| Crystal | Space group | System | experimental value | Method | Result |
|---|---|---|---|---|---|
| AlInPAs | P3m1, #156 | - | - | DFT (PBEsol) | shear modulus (VRH average) 34.27 GPa; polycrystalline Young's modulus (Hill) 88.29 GPa; elastic constant C11 119.2 GPa; elastic constant C12 49.87 GPa; elastic constant C13 36.50 GPa |
| cubic antiperovskite potassium auride oxide | - | (001)-plane biaxial strain: -1% | - | PBE0@PBE | calculated smallest valence-to-conduction band gap at the same k-point 2.626 eV |
| GaAlN2 | I-42d | - | - | DFT (PBEsol) | volume 10.9 Å³/atom |
| gallium arsenide | - | uniaxial [110] strain of -1.2% | unstrained GaAs (cubic, F-43m): band gap = 1.35 eV | DFT (PBE) | calculated electronic band gap 0.35 eV |